Formula; Space group; Case; Method; Remark; Result
2H-MoSe2; -; nitrogen interstitial; DFT-HSE06; "a lower state may be missing; this method missed its lab check on levels"; emission FWHM at 300 K for electron capture in charge state 0 0.21 eV
zinc-blende Si0.5Ge0.5; -; nitrogen dopant on a silicon site, an ordered alloy, charge 0, spin 1/2, about Td symmetry, nucleus: Si with 4 Ge at 2.39 to 2.44 Å, 2.44 Å from the atom with the most spin, mean of 12 alike; DFT-HSE06; -; "Voronoi spin population of the atom 0.016 electrons; site-projected net spin of s character (PAW sphere) 0.001 electrons; p-projected spin magnetization within the atom's PAW sphere 0.001 electrons; N_d↑ − N_d↓ in the atom's PAW sphere 0.001 electrons"
low-density a-InGaZnO4 model with ρ = 5.24 g·cm⁻³; -; O atom (bonded to 1 In and 2 Ga at 1.81 to 2.08 Å), sample 5, generated by quenching, no defect introduced; DFT-r2SCAN; "such values missed their lab check; a learned potential made the glass"; "C_Q (e²qQ/h) of ¹⁷O 5.80 MHz; quadrupole asymmetry parameter η 0.40"
fluorinated (001) surface of monoclinic HfO2 with a bridging F coverage of 7.6 nm⁻²; -; "surface O atom (bonded to 2 Hf, and to Si of the adsorbate; level with the adsorbate-free surface's top heavy atom) beside reacted SiMe3Cl (split into C3H9Si (on O) and Cl (on Hf)), areal coverage of 0.95 per square nanometer"; HSE06 ΔSCF on r²SCAN+rVV10 geometries; "its lab check passed, but had no case like this; one of several forms of this termination; the surface is metastable, as it has a lower form; other products may be lower"; "O 1s binding energy (referenced to the vacuum level of the adsorbate-free surface, calibrated to one measured line) 537.07 eV; XPS chemical shift of O 1s from the substrate component 0.59 eV"
Ru(0001) at a terrace loading of 1.0 F/nm²; -; etch step *RuF + *F → RuF2(g) (the Ru is an adatom, and takes F from the terrace), surface unit cell of 1.01 nm²; transition-state theory on RPBE//r²SCAN+rVV10; "not checked against measurements; a higher saddle may lie on the way; the products lie above the transition state"; "log10[k(25 °C)/s⁻¹] for crossing the barrier 3.7; log10[k(250 °C)/s⁻¹] for crossing the barrier 7.5; log10[k(600 °C)/s⁻¹] for crossing the barrier 9.5"
gas-phase dissociative electron attachment e⁻ + HfCp2Cl → HfCpCl⁻ + Cp; -; -; ωB97M-V//ωB97X-D3(BJ); not checked against measurements; 0 K thermochemical limit for the reaction 3.91 eV
wurtzite AlN(0001) slab between two NbN(110) contacts held at equal potential; -; sharp-interface monodomain model, 8 cation planes, NbN (NaCl prototype, Fm-3m) strained to the film's in-plane cell; LDA on r²SCAN+rVV10 geometries; not checked against measurements; through-thickness electric field in the film (positive along P, negative against it) -3.8 MV/cm
gas-phase ion-pair formation e⁻ + acnac → CH3CCHC(O)CH3⁻ + NMe⁺ (rearranged) + e⁻; -; parent molecule: the neutral radical of the 4-methylamino-3-penten-2-onato ligand; ωB97M-V//ωB97X-D3(BJ); not checked against measurements; 0 K thermochemical limit for the reaction 10.14 eV
gas-phase ion-pair formation e⁻ + Ti(OMe)4(OH2) → Ti(OMe)4⁻ + H2O⁺ + e⁻; -; -; PBE0-D3(BJ)//ωB97X-D3(BJ); not checked against measurements; 0 K thermochemical limit for the reaction 12.37 eV
4H-SiC(0001), with one OH on each top Si atom; -; Hf atom (bonded to 4 I, and to 3 O of the surface) of intact adsorbed HfI4, coverage 1.02 per nm²; r²SCAN ΔSCF on r²SCAN+rVV10 geometries; "its lab check passed, but had no case like this; an idealized termination; its calibration, in a metal, may not carry over; less sure for a transition metal in a compound"; Hf 4f7/2 binding energy (referenced to the vacuum level of the adsorbate-free surface, calibrated to one measured line) 21.68 eV
Si substituting for Al at the metastable form of the coincidence interface of IrAl(110) with O-terminated α-quartz SiO2(0001); -; one solute atom per 1.27 nm², matched at 10:6 surface cells, rotated by 0°, SiO2 strained by 1.4% and -0.6%; DFT-PBEsol; "the same calculation in r2SCAN missed its lab check; an idealized interface, with no sites tried inside the SiO2; the partner has distorted; the clean interface may be only metastable; the conductor would break within itself first; the fracture surfaces are metastable; the bare oxygen-rich face may have a lower form"; Rice-Wang change in work of separation per solute atom, solute on the IrAl fracture surface (negative if embrittling) -0.33 eV
clean Si(001)-2×1; -; "reaction PH2C(CH3)3(g) → PH2* + C(CH3)3* (dissociative adsorption; the two halves go to the two atoms of one dimer) at whichever two nearby dimer atoms give the lowest path (bare Si and bare Si), 2.36 nm² cell"; r²SCAN+rVV10; -; "ZPE contribution to the adsorption energy of the precursor state before reaction 0.04 eV; zero-point vibrational energy (ZPVE) correction to the reaction energy of the product relative to the separated reactants 0.00 eV"
surface-fluorinated rutile SnO2(110) with F coverages of 4.7 nm⁻² (terminal) and 4.7 nm⁻² (bridging); -; etch step *SnF + HCl(g) → *SnF-Cl + H (on 1 F) (HCl splitting its H-Cl bond), surface unit cell of 1.29 nm²; HSE06-D3(BJ)//r²SCAN+rVV10; "not checked against measurements; sensitive to the slab's thickness"; "barrier height measured from the adsorbed state 1.29 eV; E_TS relative to the separated reactants 0.96 eV"
Ti5Si3; P63/mcm; zinc dopant on a titanium site, lowest-energy inequivalent site; RPBE on r²SCAN geometries; not checked against measurements; E_sol(Zn), μ_Zn = E_bulk(Zn), μ_Ti = E_bulk(Ti) 1.74 eV
aqueous conversion of [Bi(C5H7O2)(H2O)6]²⁺ (square antiprismatic, singlet, ligand bound by 2 carbonyl O) to [Bi(C5H7O2)(H2O)5]²⁺ (pentagonal bipyramidal, singlet, ligand bound by 2 carbonyl O); -; "balanced by liquid water; ligand, in any protonation state: acetylacetonate"; ωB97M-V/SMD//B3LYP-D4 with no outer waters; not checked against measurements; ΔG° at 25 °C -3.7 kJ/mol
reaction CH2NH* → CH2* + NH* on Al-terminated γ-TiAl(110); -; -; rev-vdW-DF2; this method missed its lab check; "E_a from the adsorbed reactant 0.64 eV; transition-state energy relative to the gas-phase reactant -1.00 eV"
Cl substituting for Si at the metastable form of the coincidence interface of Si-terminated NiSi2(111) with O-terminated α-quartz SiO2(0001); -; interfacial solute density of one atom per 0.88 nm², 7:4 surface cells in coincidence at 19.1°, SiO2 side strained by 2.4% and 2.4%; RPBE; "the same calculation in r2SCAN missed its lab check; an idealized interface, with no sites tried inside the SiO2; the partner has distorted; the clean interface may be only metastable; the conductor would break within itself first; the fracture surfaces are metastable; the bare oxygen-rich face may have a lower form"; Rice-Wang change in work of separation per solute atom, solute on the NiSi2 fracture surface (negative if embrittling) -1.55 eV
ZrSi2; Cmcm; H_i migration; DFT-r2SCAN; not checked against measurements; "E_m (3D diffusion, without ZPE) 0.66 eV; migration energy for three-dimensional diffusion including zero-point energy 0.64 eV"
surface-bound MoBr on silicon-terminated Mo3Si(110); -; -; rev-vdW-DF2; -; "sum of net atomic Bader charges over the adsorbate 0.04 e; adsorption-induced work function change at a coverage of one adsorbate per 1.35 nm² 0.38 eV; ω_max of the adsorbate (harmonic) 287 1/cm"
aqueous reaction Hf(OH)3-OSi(OH)3 + F⁻ (Hf–O cleavage, Hf silicate cluster model); -; 3 additional explicit water molecules, 1 M etchant, pathway in which the metal first binds the incoming group; ωB97M-V/SMD//B3LYP-D4; "this method missed its lab check; the metal has fewer neighbors than in many solids, so may react far more easily than its film; the metal may hold too few waters; ωB97M-V's barriers on metals are below measured ones; forms with a further bridge, which can be much lower, were left out"; "Gibbs energy of activation at 25 °C taken as the largest increase from the reactants or any preceding minimum 54.0 kJ/mol; log10 of the Eyring rate constant per bond (s⁻¹) at 25 °C and 1 M etchant 3.3"
free pair of neutral aluminum and iodine atoms; -; state: lowest found, ratio: interaction energy / unscreened nuclear repulsion energy; scalar-relativistic r²SCAN; not checked against measurements; "φ(r = 1.2 Å) 0.00694; φ(r = 1.3 Å) 0.00521; φ(r = 1.4 Å) 0.00382; φ(r = 1.5 Å) 0.00269; φ(r = 1.6 Å) 0.00178; φ(r = 1.8 Å) 0.000493"
TiF4 adsorbate on a clean CoSi2(111) substrate ending in a Si/Co/Si trilayer; -; molecularly adsorbed at 0.91 per nm²; r²SCAN+rVV10; not checked against measurements; energy of adsorption, negative when adsorption is favorable -1.05 eV
the gas-phase dissociation NHEt⁺ (rearranged) → C2H5 + NH⁺; -; parent molecule: ethylaminyl radical; ωB97M-V//ωB97X-D3(BJ); "not checked against measurements; a ground state's spin is unsure"; dissociation energy at 0 K 11.52 eV
CH3C(C)N* → CH3CC* + N* on Mo(321); -; -; r²SCAN+rVV10//rev-vdW-DF2; the same calculation in rev-vdW-DF2 missed its lab check; E_a from the adsorbed reactant 0.94 eV
the reaction CNC(CH3)(O)NC* → CNC(CH3)NC* + O* on Rh(111); -; -; harmonic transition-state theory on RPBE//rev-vdW-DF2; -; "log10 of the forward rate coefficient in s⁻¹ at 200 °C 9.6; log10 of the forward rate coefficient in s⁻¹ at 300 °C 10.2; log10 of the forward rate coefficient in s⁻¹ at 400 °C 10.7; log10 of the reverse rate constant in s⁻¹ at 300 °C, per site at unit coverages -3.6"
hydroxylated α-Al2O3(0001), with 15.3 bridging OH per nm²; -; "band of the bend of OH bonded to two Al and Hf (mixed with the bend of OH bonded to two Al; the highest in wavenumber of 3 such; one mode per cell) at the reacting site after the step O-H* + Hf(OMe)4 → O-Hf(OMe)3* + MeOH, 1.4 nm² cell"; rev-vdW-DF2; "not checked against measurements; the product may have lower forms"; infrared intensity I_⊥ (per cell, field perpendicular to the surface plane) 67 km/mol
the gas-phase dissociative ionization e⁻ + RuCl2(OH) → RuCl2 + OH⁺ + 2 e⁻; -; -; CCSD(T)//ωB97X-D3(BJ); "not checked against measurements; a ground state's spin is unsure"; 0 K thermochemical limit for the reaction 15.38 eV
cubic SrTiO3; Pm-3m; carbon dopant on a titanium site; DFT-HSE06; "the carriers may be the host's own; a charge may not be stable; the host's gap is unsure"; "transition level ε(0/4+) measured from the VBM 1.03 eV; transition level ε(0/4+) measured down from the CBM 2.30 eV"
V_O–2F complex near the interface of a-HfO2 on a-In2O3; -; 1.3 Å into the a-In2O3 from interface 1; DFT-r2SCAN; "one site in one model; a nearby site is lower; a lower state of another sort isn't counted; a lower structure may be missing; not checked against measurements"; "passivation energy with respect to molecular F2 for E_F at midgap of amorphous In2O3 (exothermic < 0) -5.26 eV; passivation reaction energy (negative if exothermic) from 2 HF, releasing H2, Fermi level at mid-gap of amorphous In2O3 0.38 eV"
interstitial O2 in amorphous In-Zn-O (In:Zn = 1:5); -; at a site beside a void where it rests at charge 0 as a triplet O2 molecule, with O bonded to Zn at 2.35 Å, Zn at 2.46 Å, and O bonded to Zn at 2.43 Å; DD-PBE0; "a learned potential made the glass; not checked against measurements, and a related check on crystals missed; one site in one model"; "transition level ε(2−/0) measured down from the CBM 0.98 eV; transition level ε(−/0) measured down from the CBM 1.03 eV; transition level ε(2−/−) measured down from the CBM 0.92 eV"
antipolar Pbca ZrO2 co-doped with 12.5% Gd and 6.25% Si on the cation sublattice and charge-compensated by 3.12% vacancies on the O sublattice; -; zero pressure, one Zr26Gd4Si2O62 SQS; r²SCAN+rVV10; -; "Gd effective coordination number 7.0; average bond length of Gd 2.343 Å; Zr effective coordination number 6.4; average bond length of Zr 2.135 Å; Si effective coordination number 4.4; average bond length of Si 1.693 Å"
B1-MgO/B1-CaO (110) superlattice; -; 2 and 2 cation planes in turn, stress-free, space group Pmmn, pseudocubic axes a ≤ b; DFT-PBEsol; the same calculation in PBEsol on the r2SCAN+rVV10 structure missed its lab check; "electronic dielectric constant along a 3.62; ion-clamped dielectric constant along b 3.62; clamped-ion dielectric constant in the c direction 3.69"